According to one-shot HSE06 on r2SCAN+rVV10 orbitals and geometries, a vacuum-separated HfO2 (001) slab containing 6 cation layers and constructed from the monoclinic structure (space group P21/c) (peroxo groups on both surfaces from 1 additional O per 26 Å² on each) (remark: not checked against measurements; the k-mesh can miss a band edge) has a mean IE of the two faces of 8.16 eV, an electron affinity E_vac − E_C (avg. of both sides) of 2.98 eV and a calculated band gap (counting any surface states) of 5.18 eV.
According to r2SCAN+rVV10, a vacuum-separated ZrO2 (011) slab containing 8 cation layers and constructed from the monoclinic structure (space group P21/c) (with 1 × (3 O → 2 N) substitution on each surface per 38 Å² cell) (remark: the same calculation in HSE06 missed its lab check; the k-mesh can miss a band edge) has an ionisation energy from the bulk band edge (mean of both faces) of 5.83 eV.
At the HSE06 on r2SCAN+rVV10 geometries level, a free-standing (001) slab of polar orthorhombic (Pca21) Hf0.5Zr0.5O2 with 6 cation layers (polar axis c, Hf and Zr in alternate planes, at +1.5% biaxial strain, with 1 × (OH⁻ added on the positive face and H⁺ added on the negative face) per 27 Å² cell) (remark: not checked against measurements; sensitive to the arrangement of H; the k-mesh can miss a band edge) shows an IP of the P+ surface of 7.46 eV, an ionization energy (IE) at the face with negative polarization charge of 7.05 eV, a P+ surface electron affinity of 2.37 eV, an electron affinity χ of the negatively poled surface of 1.96 eV and a calculated band gap (counting any surface states) of 5.09 eV.